DFT results

| compound | case | theory | remark | result |
|---|---|---|---|---|
| a-Ta₂O₅ with a surface OH coverage of 4.7 per nm² | reaction [C4H9S]* + Ru(tmm)(CO)3 → [C4H9S]Ru(tmm)(CO)2* + CO (Ru(tmm)(CO)3 = tricarbonyl(trimethylenemethane)ruthenium) at a full inhibitor layer of butanethiol (bound by BuSH + OH* → C4H9S* + H2O; 3.1 per nm²), slab cell with a surface area of 1.27 nm² | HSE06-D3(BJ)//r²SCAN+rVV10 | not checked against measurements; one patch of a glass that a learned potential made; the slab has a lower form | reaction energy to the adsorbed products, relative to the separated reactants 0.77 eV; E(separated products) − E(separated reactants) 0.88 eV |
| reaction Ru(hfac)* → Ru* + hfac* on Ru(0001) | hfac: hexafluoroacetylacetonate | r²SCAN+rVV10//rev-vdW-DF2 | this method puts whole depositions too far uphill | ΔE_rxn (species adsorbed separately) -0.08 eV |
| bare molybdenum(110) | reaction MoO2Cl2 → MoOCl2* + O* at a full inhibitor layer of methanethiol (bound by MeSH → CH3S* + ½ H2; 7.8 per nm²), slab cell with a surface area of 1.54 nm² | r²SCAN+rVV10 | not checked against measurements | reaction energy to the adsorbed products, relative to the separated reactants -1.96 eV |
| amorphous SiO2 with 4.1 OH per nm², carrying the product of O-H* + Ru(C6H6)(chd) → O-Ru(C6H6)(chd·H)* | reaction Ru(C6H6)(chd·H)* + H2 → RuH(C6H6)(chd·H)* + H* (with that H on an atom that held the fragment, and then RuC12H16 leaves to the gas), slab cell with a surface area of 1.45 nm² | r²SCAN+rVV10 | not checked against measurements; one patch of a glass that a learned potential made; the precursor's own reaction is doubtful; the reference surface relaxed to a lower form; the slab has a lower form | reaction energy to the adsorbed products, relative to the separated reactants -0.10 eV; E(separated products) − E(separated reactants) 1.13 eV; energy cost of desorbing the volatile by-product 1.23 eV |
| the reaction P2* → 2 P* on Si-terminated C54-TiSi2(111) | - | r²SCAN+rVV10//rev-vdW-DF2 | not checked against measurements | ΔE_rxn (species adsorbed separately) -0.24 eV |
| surface reaction CH₃CHCH₂_ads → CH₂CHCH₂_ads + H_ads on single-crystal Ni(111) | - | rev-vdW-DF2 | not checked against measurements | ΔE_rxn (species adsorbed separately) -0.25 eV |
| elementary step *IrO(Me-amd) → *Ir(Me-amd) + *O over Ir(111) | Me-amd: N,N'-dimethylacetamidinate | optB88-vdW//rev-vdW-DF2 | this method puts whole depositions too far uphill | ΔE_rxn (species adsorbed separately) 0.26 eV |
| the reaction Ni(CH2CHCH2)(Cp)* → Ni(cyclo[CCHCHCHCH])(CH2CHCH2)* + H* on Al/Ni-terminated NiAl(110) precovered with 3.2 I per nm² | 0.94 nm² cell | r²SCAN+rVV10//rev-vdW-DF2 | this method puts whole depositions too far uphill; the layer rearranges into a higher form than its reference, and a lower one may exist | ΔE_rxn (species adsorbed separately) -0.73 eV |
| dissociation step *Rh(PF₃)₃ → *Rh(PF₃)₂ + *PF₃ on the (111) facet of Rh | - | optB88-vdW//rev-vdW-DF2 | this method puts whole depositions too far uphill; a bond is so stretched that an adsorbate may be little more than its pieces | ΔE_rxn (species adsorbed separately) -0.18 eV |
| SiN(CH₃)₂* -> N(CH₃)₂* + Si* on NiSi₂(111) with Si termination | - | r²SCAN+rVV10//rev-vdW-DF2 | not checked against measurements | ΔE_rxn (species adsorbed separately) -0.05 eV |
| surface reaction CH₃NC(CH₃)NCHO_ads → CH₃NC(CH₃)NCO_ads + H_ads on single-crystal Cu(111) | - | r²SCAN+rVV10//rev-vdW-DF2 | not checked against measurements | ΔE_rxn (species adsorbed separately) 0.66 eV |
| the reaction CH3C(CH3)NCCH3* → CH3C(CH2)NCCH3* + H* on Al-terminated θ-CuAl2(001) | - | RPBE//rev-vdW-DF2 | not checked against measurements | ΔE_rxn (species adsorbed separately) 0.29 eV |
| W(110) + (2×1)-O(3-fold hollow) at θ = 1/2 | reaction H2 → H* + H* (with one H going to the surface's O), slab cell with a surface area of 1.13 nm² | rev-vdW-DF2//r²SCAN+rVV10 | not checked against measurements | reaction energy to the adsorbed products, relative to the separated reactants -0.04 eV |